Computed values

formula; case; method; remark; κ_L at 200 K [W/(m K)]; κ_L at 400 K [W/(m K)]; κ_L at 600 K [W/(m K)]
β-SiC; Mg incorporated on the Si sublattice, q = -2, n_def = 1 × 10²⁰ cm⁻³, no scattering by free carriers; r2SCAN + T-matrix and Boltzmann transport; "this method missed its lab check on dopants that give free carriers; the defect's scattering is probably a little low; may not be converged in the phonon mesh"; 568; 247; 162